HISS run on Sc4In2AlN7 (space group Cm) finished: calculated largest eigenvalue gap in the neighborhood of the Fermi level = 2.904 eV, calculated HOMO-LUMO gap = 2.904 eV
rVV10 run on Zr4I4BrCl3 (space group P1) (remark: doubtful) finished: effective mass of electrons = 0.83 m0
r2SCAN+D3(BJ) run on (110) Li2CaBr4 surface (space group C2/m), t_film = 12.1 Å finished: calculated VBM–CBM gap = 5.21 eV
BEEF-vdW run on triclinic bismuth orthoniobate, Fe_Bi center (7-fold site), site fraction 1/4 finished: total spin moment per cell = 5 μ_B, maximum site-projected spin moment = 3.921 μ_B
r2SCAN run on wurtzite-derived Mg2SbN3 (space group Cmc21), (100) surface, 10.3 Å film finished: surface energy = 1.41 J/m²
r2SCAN run on UWB4 (space group Cmmm), neutral B vacancy (site 1 of 3), 24-atom cell (remark: doubtful) finished: total spin moment per cell = 6.628 μ_B
PET-OMAD-S (machine-learned potential) run on (11-20) Zr4CSb2As surface (space group P-3m1), t_film = 3.6 Å (remark: doubtful) finished: surface energy = 1.28 J/m²
r2SCAN run on TaRu3 (space group P63/mmc), neutral Ta vacancy, 24-atom cell finished: electronic DOS in a window of about ±0.4 eV centered on the Fermi energy = 1.088 states/eV per atom
PBEsol run on Mn8Co (space group I4/mmm) (remark: not the ground state; doubtful) finished: a-axis lattice constant = 7.327 angstrom, unit cell dimension c = 3.449 angstrom, density = 8.939 g/cm3, mean nearest-neighbour (NN) spacing = 2.422 angstrom, minimum nearest-neighbour distance = 2.421 angstrom
SOGGA run on YAu2In (space group P6_3/mmc) (remark: doubtful: it includes the strain energy of another functional's geometry) finished: formation energy = -0.70 eV atom⁻¹
r2SCAN run on Mg4La5Al (space group P4/mmm) finished: electronic DOS in a window of about ±0.2 eV centered on the Fermi energy = 0.992 states/eV per atom
HSE06 run on CrAl (space group Pnma) (remark: doubtful: the moment doesn't fit the electron count, so bands are partly filled on this k-mesh) finished: calculated HOMO-LUMO gap = 0.000 eV, maximum site-projected spin moment = 3.125 μ_B
PET-OMAD-S (machine-learned potential) run on TiAuAl (space group I4mm), Si_Al center, site fraction 1/9 finished: energy of substitution = 0.20 eV
r2SCANh run on CsNa2H2F (space group Immm) finished: calculated largest eigenvalue gap in the neighborhood of the Fermi level = 3.830 eV, calculated HOMO-LUMO gap = 3.830 eV
HSE06 run on (010) Zr3N2 surface (space group Immm), t_film = 9.0 Å (remark: doubtful: it includes the strain energy of another functional's geometry) finished: surface energy = 1.64 J/m²
r2SCAN run on MgPtAs (space group F-43m) finished: a-axis lattice constant = 6.060 angstrom
PBEsol run on MgYNi2Ga2 (space group P-3m1) finished: wavenumber of the lowest-lying optical phonon at the Brillouin zone centre (negative if imaginary) = 85.68 cm^-1
PBEsol run on USbTe (space group P4/nmm), Hf_U center, site fraction 1/8 finished: a-axis lattice constant = 4.230 angstrom, unit cell dimension c = 8.804 angstrom, average bond length at the dopant site (9 nearest neighbors) = 3.071 angstrom, relative change in mean atomic volume = -1.076 %
rMS-RPBEl run on (110) Rh2CoAl surface (space group Fm-3m), t_film = 8.3 Å finished: total magnetic moment per atom = 0.75 μB/atom
LAK run on ordered Al0.5Ga0.5BiV2O8 (space group P1) (remark: doubtful: it includes the strain energy of another functional's geometry) finished: formation energy referenced to the P-1 phases of GaBiV2O8 and AlBiV2O8 = 0.974 meV/atom
HSE06@PBE run on (001) ordered Ge0.5Si0.5O2 surface (space group P-42_1m), t_film = 11.2 Å finished: E_vac − E_CBM = 4.81 eV
PBEsol run on CaV2O4 (space group Cmcm), Ti_V center, site fraction 1/12 (remark: doubtful) finished: electronic DOS in a window of about ±0.4 eV centered on the Fermi energy = 0.426 states/eV per atom
r2SCAN run on (001) Ca2PN3 surface (space group Cmce), t_film = 5.6 Å finished: calculated smallest direct gap = 2.615 eV
HSE06 run on Hg2Zn3Se5 (space group Cm) finished: calculated largest eigenvalue gap in the neighborhood of the Fermi level = 0.721 eV, calculated HOMO-LUMO gap = 0.721 eV